formula, symmetry, system, theory, remark, result, experiment
TiWO4(100) surface, "I-4m2, no. 119", thickness t = 7.8 Å, r²SCAN, -, surface formation energy 0.99 J/m2, -
MnCoAlSi, "F-43m, no. 216", -, GGA-PBEsol, -, lattice parameter a 5.599 Å, -
YAgF4, R-3m, -, LDA, -, m_e* 0.59 m_0, -
InBN2, "P-4m2, no. 115", "Pb dopant on an In site, sublattice concentration 1/8", BLYP, doubtful, total spin moment per cell 0.952 μB, -
MgSn3O4, "Amm2, no. 38", -, PBE+D3(BJ), -, formation energy from the elements -1.57 eV atom⁻¹, -
Mn2Sb, P4/nmm, "(100) surface, 3.9 Å film", PET-OMat-S (machine-learned potential), not the ground state, surface formation energy 1.01 J/m2, -
CuInSSe, "P3m1, no. 156", -, GGA-PBE, -, density of states within about 0.2 eV of the Fermi energy 0.171 states/eV per atom; average Fermi velocity 2.679 10⁵ m/s, -
MgCu2SnTe4, "I-4, no. 82", "neutral Cu vacancy defect (site 1 of 2), supercell size: 32 atoms, reference: pure elements", MACE-MPA-0+D3(BJ) (machine-learned potential), -, E_f 0.32 eV, -
Sn2PtS3Se3, "Cm, no. 8", "free-standing 2D crystal, 1-layer", rVV10, doubtful, IP 5.78 eV, -
SnGe4Si, "Imm2, no. 44", -, GGA-PBEsol, doubtful, Debye temperature from elastic constants 325.8 K, -
theta-CuGa2(001) surface, "P4/mmm, no. 123", thickness t = 5.8 Å, PW91, -, density of states within about 0.2 eV of the Fermi energy 0.492 states/eV per atom, -
SnGeBi2Sb2Te8, "C2/m, no. 12", -, LAK, -, density of states within about 0.4 eV of the Fermi energy 0.385 states/eV per atom, -
cobalt(001) surface, "Fm-3m, no. 225", thickness t = 3.5 Å, PW91, -, density of states within about 0.2 eV of the Fermi energy 1.147 states/eV per atom; degree of spin polarisation around E_F -72.09 %; highest spin moment of any atom 1.789 μB, -
NiCo2S4, I41/amd, "Mg substituting for Co, 1 in 8", LDA, -, density of states within about 0.4 eV of the Fermi energy 0.667 states/eV per atom, -
InGaAsSb(010) surface, "Pmm2, no. 25", thickness t = 19.8 Å, GGA-PBE, -, surface formation energy 0.38 J/m2, -
cadmium oxide, "Cmc21, no. 36", "In dopant on a Cd site, doped with 6.25% indium and biaxially strained by +1% in the (11-20) plane", LDA, -, computed occupied-unoccupied gap 0.000 eV, -
KAu4Sn2, I4/mcm, "Na substituting for K, 1 in 4", r²SCAN, doubtful, substitution energy 0.33 eV, -
Sn3C2Ge(11-20) surface, "P3m1, no. 156", thickness t = 3.8 Å, GGA-PBE, -, conduction band minimum below the vacuum level 4.24 eV, -
sodium hydride, "I4/mmm, no. 139", "neutral Na vacancy defect, (001)-oriented, in-plane biaxial strain of +0.5%, supercell size 32 atoms", GGA-PBEsol, -, total spin moment per cell 1 μB; highest spin moment of any atom 0.025 μB, -
Pb3Si3N8, "C2, no. 5", "S dopant on a N site (site 1 of 4), S doping level: 6.25%", GGA-PBEsol, doubtful, density of states within about 0.4 eV of the Fermi energy 0.122 states/eV per atom, -
FeB-type TiSi, Pnma, "(001) surface, 9.8 Å film", GGA-PBE, doubtful: it includes the strain energy of another functional's geometry, surface formation energy 2.40 J/m2, -
In2GaAlAs3P(010) surface, "Cm, no. 8", thickness t = 4.1 Å, PBE0@PBE, -, conduction band minimum below the vacuum level 3.06 eV, -
NbWSe4, "C2/m, no. 12", "free-standing 2D crystal, 1-layer", r²SCAN+rVV10, -, electron work function 5.52 eV, -
Ga3NO3, P63/m, "(0001) surface, 7.8 Å film", GGA-PBEsol, -, surface formation energy 1.17 J/m2, -
TaW, -, "(010) surface slab, t_film ≈ 12 Å, surface ∥ parent {110}_cubic, outermost Ta → Mo", GGA-PBE, -, computed band gap 0.00 eV, -
Lu2TaNbO8, "P2, no. 3", "N dopant on an O site (site 1 of 4), sublattice concentration 1/16", BLYP, doubtful: it includes the strain energy of another functional's geometry, substitution energy 4.91 eV, -
alpha-silicon nitride, "P31c, no. 159", "S dopant on a N site (site 1 of 4), sublattice concentration 1/16", GGA-PBE, -, lattice parameter a 8.011 Å; c-axis lattice parameter 5.743 Å; average nearest-neighbor distance at the 3-coordinate dopant site 2.099 Å; ΔV/V (per-atom volumes) 5.004 %, -
Ga2AlAsSb2, "P3m1, no. 156", "Te dopant on a Sb site (next to 3 Al and 1 Ga), sublattice concentration 1/8", GGA-PBEsol, -, lattice parameter a 4.251 Å; c-axis lattice parameter 10.41 Å; average nearest-neighbor distance at the 4-coordinate dopant site 2.738 Å; ΔV/V (per-atom volumes) 1.015 %, -
PdNiGe2, "Pmn21, no. 31", -, GGA-PBE, -, formation energy from the elements -0.34 eV atom⁻¹, -
1T-SnSe2, P-3m1, -, HSEsol, -, computed E_g^dir 1.469 eV, "smallest direct gap 1.97 eV (CdI2 type, single crystal, 77 K, allowed direct transitions, optical absorption edge)"
ε-hafnium dihydride(100) surface, -, thickness t = 6.9 Å, r²SCAN, -, electron work function 3.15 eV, -
ZrMoTi6S16, Immm, -, PET-OMat-S (machine-learned potential), -, volume 20.1 Å^3/atom, -